{"compound": "the gas-phase dissociative ionization e⁻ + nBuOH → CH3CH2CH2CH2O⁺ (rearranged) + H + 2 e⁻", "system": "parent molecule: 1-butanol", "method": "ωB97M-V//ωB97X-D3(BJ)", "thermodynamic threshold energy at 0 K [eV]": 10.36}
{"compound": "polar dissociation of an isolated GeF₃Br molecule to GeF₃⁺ and Br⁻ by electron impact", "method": "ωB97M-V//ωB97X-D3(BJ)", "remark": "not checked against measurements", "thermodynamic threshold energy at 0 K [eV]": 10.17}
{"compound": "CF₃⁺ + P + 2e⁻ fragmentation channel of gas-phase P(CF₃) under electron ionization", "method": "B2GP-PLYP-D3(BJ)//ωB97X-D3(BJ)", "remark": "not checked against measurements", "thermodynamic threshold energy at 0 K [eV]": 11.60}
{"compound": "gas-phase dissociative ionization e⁻ + AlMe(iBu) → Al(iBu)⁺ + CH3 + 2 e⁻", "method": "ωB97M-V//ωB97X-D3(BJ)", "remark": "not checked against measurements", "thermodynamic threshold energy at 0 K [eV]": 8.99}
{"compound": "the gas-phase dissociative ionization e⁻ + HfCpF → HfF + Cp⁺ + 2 e⁻", "method": "CCSD(T)//ωB97X-D3(BJ)", "remark": "not checked against measurements", "thermodynamic threshold energy at 0 K [eV]": 12.62}
{"compound": "the gas-phase ion-pair formation e⁻ + FeCl2(CO) → FeCl2⁻ + CO⁺ + e⁻", "method": "CCSD(T)//ωB97X-D3(BJ)", "remark": "not checked against measurements", "thermodynamic threshold energy at 0 K [eV]": 12.56}
{"compound": "dissociative electron ionisation of isolated In(O₂CH)₂ (products: In(O₂CH), rearranged O₂CH⁺, 2 e⁻)", "method": "PBE0-D3(BJ)//ωB97X-D3(BJ)", "remark": "not checked against measurements", "thermodynamic threshold energy at 0 K [eV]": 9.73}
{"compound": "gas-phase reaction e + Ge(CF₃) → Ge⁺ + CF₃ + 2e", "method": "B2GP-PLYP-D3(BJ)//ωB97X-D3(BJ)", "remark": "not checked against measurements", "thermodynamic threshold energy at 0 K [eV]": 10.25}
{"compound": "the gas-phase ion-pair formation e⁻ + AsEt → As⁻ + C2H5⁺ + e⁻", "method": "ωB97M-V//ωB97X-D3(BJ)", "remark": "not checked against measurements", "thermodynamic threshold energy at 0 K [eV]": 9.45}
{"compound": "gas-phase dissociative electron attachment e⁻ + SiH(vinyl) → Si(vinyl)⁻ + H", "method": "PBE0-D3(BJ)//ωB97X-D3(BJ)", "remark": "not checked against measurements", "thermodynamic threshold energy at 0 K [eV]": 1.85}
{"compound": "the gas-phase ion-pair formation e⁻ + MoO2(Me-amd) → MoO2⁻ + Me-amd⁺ (rearranged) + e⁻", "system": "Me-amd: N,N'-dimethylacetamidinato", "method": "PBE0-D3(BJ)//ωB97X-D3(BJ)", "remark": "not checked against measurements", "thermodynamic threshold energy at 0 K [eV]": 11.16}
{"compound": "the gas-phase dissociative ionization e⁻ + HfOF → HfO + F⁺ + 2 e⁻", "method": "ωB97M-V//ωB97X-D3(BJ)", "remark": "not checked against measurements", "thermodynamic threshold energy at 0 K [eV]": 23.14}
{"compound": "gas-phase dissociative ionization e⁻ + CoCp(C2H4)2 → CoCp(C2H4) + C2H4⁺ + 2 e⁻", "method": "B2GP-PLYP-D3(BJ)//ωB97X-D3(BJ)", "remark": "not checked against measurements; the double hybrid and the other functionals disagree; spin-contaminated", "thermodynamic threshold energy at 0 K [eV]": 12.39}
{"compound": "the gas-phase ion-pair formation e⁻ + Si2F6 → SiF3SiF2⁺ + F⁻ + e⁻", "system": "parent molecule: hexafluorodisilane", "method": "B2GP-PLYP-D3(BJ)//ωB97X-D3(BJ)", "remark": "not checked against measurements", "thermodynamic threshold energy at 0 K [eV]": 11.64}
{"compound": "gas-phase dissociative electron attachment e⁻ + BHMeCl → BHCl⁻ + CH3", "method": "CCSD(T)//ωB97X-D3(BJ)", "remark": "not checked against measurements", "thermodynamic threshold energy at 0 K [eV]": 3.75}
{"compound": "the gas-phase dissociative electron attachment e⁻ + SnF4 → SnF3⁻ + F", "method": "r2SCAN-D4//ωB97X-D3(BJ)", "remark": "not checked against measurements", "thermodynamic threshold energy at 0 K [eV]": 0.49}
{"compound": "gas-phase electron-impact dissociative ionization e + CH₂FO → HCOF⁺ + H + 2e", "system": "parent molecule: fluoromethoxy radical", "method": "r2SCAN-D4//ωB97X-D3(BJ)", "remark": "not checked against measurements", "thermodynamic threshold energy at 0 K [eV]": 12.66}
{"compound": "DEA reaction of an isolated Ni(NH₃) molecule yielding Ni⁻ and neutral NH₃", "method": "PBE0-D3(BJ)//ωB97X-D3(BJ)", "remark": "not checked against measurements; a ground state's spin is unsure", "thermodynamic threshold energy at 0 K [eV]": -0.32}
{"compound": "dissociative attachment process e + TaCl₂Br → Br + TaCl₂⁻ in the gas phase", "method": "r2SCAN-D4//ωB97X-D3(BJ)", "remark": "not checked against measurements; a ground state's spin is unsure", "thermodynamic threshold energy at 0 K [eV]": 2.96}
{"compound": "gas-phase dissociative ionization e⁻ + AsH2(NEt2) → AsH(NEt2)⁺ + H + 2 e⁻", "method": "ωB97M-V//ωB97X-D3(BJ)", "remark": "not checked against measurements", "thermodynamic threshold energy at 0 K [eV]": 9.38}
{"compound": "gas-phase dissociative electron attachment e⁻ + InH(OMe) → In(OMe)⁻ + H", "method": "ωB97M-V//ωB97X-D3(BJ)", "remark": "not checked against measurements", "thermodynamic threshold energy at 0 K [eV]": 0.78}
{"compound": "neutral loss of CO on electron ionization of gaseous Ni(CO)₃(PH₃) (products: Ni(CO)₂(PH₃)⁺ + CO + 2 e⁻)", "method": "ωB97M-V//ωB97X-D3(BJ)", "remark": "not checked against measurements; far from the other functionals; the double hybrid and the other functionals disagree", "thermodynamic threshold energy at 0 K [eV]": 7.94}
{"compound": "gas-phase ion-pair formation e⁻ + In(NEtMe)3 → In(NEtMe)2⁻ + NEtMe⁺ (rearranged) + e⁻", "method": "PBE0-D3(BJ)//ωB97X-D3(BJ)", "remark": "not checked against measurements", "thermodynamic threshold energy at 0 K [eV]": 5.55}
{"compound": "dissociative attachment process e + SiF₂Br → F + SiFBr⁻ in the gas phase", "method": "CCSD(T)//ωB97X-D3(BJ)", "remark": "not checked against measurements", "thermodynamic threshold energy at 0 K [eV]": 3.68}
{"compound": "gas-phase dissociative ionization e⁻ + NiCl2(OMe2) → NiCl2⁺ + Me2O + 2 e⁻", "method": "ωB97M-V//ωB97X-D3(BJ)", "remark": "not checked against measurements; a ground state's spin is unsure; spin-contaminated", "thermodynamic threshold energy at 0 K [eV]": 12.29}
{"compound": "gas-phase dissociative ionization e⁻ + SiH2(OtBu) → SiH(OtBu)⁺ + H + 2 e⁻", "method": "r2SCAN-D4//ωB97X-D3(BJ)", "remark": "not checked against measurements", "thermodynamic threshold energy at 0 K [eV]": 10.31}
{"compound": "gas-phase dissociative electron attachment e⁻ + GaH(NMe3) → Ga(NMe3) + H⁻", "method": "r2SCAN-D4//ωB97X-D3(BJ)", "remark": "not checked against measurements", "thermodynamic threshold energy at 0 K [eV]": 2.14}
{"compound": "the gas-phase dissociative electron attachment e⁻ + CrOCl → CrO + Cl⁻", "method": "PBE0-D3(BJ)//ωB97X-D3(BJ)", "remark": "not checked against measurements", "thermodynamic threshold energy at 0 K [eV]": 0.73}
{"compound": "gas-phase dissociative ionization e⁻ + AlMe(nBu) → AlMe⁺ + nBu + 2 e⁻", "method": "ωB97M-V//ωB97X-D3(BJ)", "remark": "not checked against measurements", "thermodynamic threshold energy at 0 K [eV]": 9.29}
{"compound": "gas-phase dissociative ionization e⁻ + EtPO3H2 → CH3CHP(O)(OH)2⁺ (rearranged) + H + 2 e⁻", "system": "parent molecule: ethylphosphonic acid", "method": "ωB97M-V//ωB97X-D3(BJ)", "remark": "not checked against measurements", "thermodynamic threshold energy at 0 K [eV]": 10.51}
{"compound": "gas-phase dissociative electron attachment e⁻ + Si(OMe)3(OCH2CF3) → Si(OMe)3 + OCH2CF3⁻", "method": "B2GP-PLYP-D3(BJ)//ωB97X-D3(BJ)", "remark": "not checked against measurements", "thermodynamic threshold energy at 0 K [eV]": 2.94}
{"compound": "gas-phase DEA reaction GeH₃Cl + e⁻ → GeH₃ + Cl⁻", "method": "PBE0-D3(BJ)//ωB97X-D3(BJ)", "remark": "not checked against measurements", "thermodynamic threshold energy at 0 K [eV]": 0.55}